Simulation summary

Q: What does r2SCAN+rVV10 give for the (11-20) surface of Ca2N in R-3m (8.9 Å film)?
A: The N(E) within ~0.2 eV of EF is 0.321 states/eV per atom.